DFT results

compound	space group	functional	remark	result	experiment
Li₂Mn₂CoRhSb₂	P4̄m2, #115	r²SCAN	the magnetic order is undecided	magnetization M 1.01 μB per atom	-
LaPtSb	P6₃/mmc, #194	r²SCAN	-	magnetization M 0.00 μB per atom	-
Co₄MnO₅	Imm2, #44	r²SCAN+U	-	shear modulus 34 GPa; Young's modulus (Y) 94 GPa	-
Ba₄P₂S	I4̄2d, #122	r²SCAN+rVV10	-	magnetization M 0.00 μB per atom	-
BaTi₂Te₄	C2/m, #12	r²SCAN	the magnetic order is undecided	magnetization M 0.29 μB per atom	-
V₂MoO₇	P2₁/c, #14	r²SCAN+U+rVV10	-	calculated energy band gap 0.64 eV	-
Pd₆SnGeSb	P6̄, #174	r²SCAN	-	magnetization M 0.00 μB per atom	-
RhO₂	P3̄m1, #164	r²SCAN+rVV10	-	density 6.74 g cm⁻³; E_coh per atom 4.61 eV per atom; electronic DOS g(E_F) 0.571 per eV per atom	RhO2 (P42/mnm): density 7.2 g/cm³
BaAl8V4O17	P63/mmc	r²SCAN+U	-	density 4.29 g cm⁻³; energy relative to the most stable decomposition products 73 meV per atom	-
PdZrF₈	P4/mmm, #123	r²SCAN+rVV10	the magnetic order is undecided	magnetization M 0.20 μB per atom	-
AlRuO4	P-421m	r²SCAN	not an altermagnet	maximum spin polarization of the current over all directions 0.00 %; maximum altermagnetic spin splitting 0.00 eV; average altermagnetic spin splitting 0.000 eV	-
Li₂Ag₂MgBeSi₂S₈	P1, #1	r²SCANh	-	volume 19.8 A^3/atom	-
PtMoS₄	P4₂/mcm, #132	r²SCAN+rVV10	-	magnetization M 0.00 μB per atom	-
La₂₀Mn₈AgC₁₂Sb₇	Fm3̄m, #225	PBEsol	-	formation energy -0.61 eV per atom	-
InAlO	P21/m	r²SCAN	-	density 5.34 g cm⁻³; energy relative to the most stable decomposition products 73 meV per atom; E_coh per atom 4.71 eV per atom; electronic DOS g(E_F) 0.19 per eV per atom	-
Fe₂O₃	Imma, #74	HSE06	-	density 4.85 g cm⁻³; energy relative to the most stable decomposition products 21 meV per atom	Fe2O3 (R-3c): density 5.25 g/cm³ (288 to 293 K)